{"compound": "bare NiAl(110)", "system": "Ru atom (in a molecule with no bond to the surface; bonded to 10 C) of intact adsorbed Ru(EtCp)2, coverage 1.08 per nm²", "method": "r2SCAN ΔSCF on r2SCAN+rVV10 geometries", "remark": "not checked against measurements; less sure for a transition metal in a compound", "initial-state part of the Ru 3d5/2 shift (relative to Ru bonded to 10 C in gaseous Ru(EtCp)2, after adding the adsorbate-free surface's work function) [eV]": 0.69}